DFT results

r2SCAN+rVV10//rev-vdW-DF2 run on SiF3I* on NiSi(010) (Ni/Si termination, cell with b < a < c) (remark: the same calculation in rev-vdW-DF2 missed its lab check on binding energies) finished: ΔG of adsorption at 200 °C and a pressure of 10 Pa, harmonic adsorbate model = 0.75 eV, ΔG of adsorption at 300 °C and a pressure of 10 Pa, harmonic adsorbate model = 0.99 eV, ΔG of adsorption at 400 °C and a pressure of 10 Pa, harmonic adsorbate model = 1.22 eV
DFT (LDA) run on TiO2:Y,P (rutile, 1 Y_Ti + 1 P_Ti in 8 f.u.), lowest arrangement found, stress-free, space group P1, the ideal rutile cell's axes a ≤ b (remark: not checked against measurements; undoped rutile TiO2 comes out much too soft; includes local shifts around the defects) finished: mean polar displacement Δ_Ti along a = 0.061 Å, mean Ti polar displacement along the b axis = 0.012 Å, c component of the average Ti polar displacement = 0.099 Å